[r2SCAN+rVV10] clean NiAl(110), surface Ni atom (bonded to 6 Al and 4 Ni, and to C of the adsorbate; 0.1 Å below the adsorbate-free surface's top heavy atom; one of 2 alike) beside intact adsorbed CH2, surface coverage 1.08 nm⁻²: shortest bond length Ni-Al = 2.41 Å, longest bond length Ni-Al = 2.53 Å, shortest bond length Ni-Ni = 2.64 Å, longest bond length Ni-Ni = 2.99 Å, bond length Ni-C (to the adsorbate) = 2.03 Å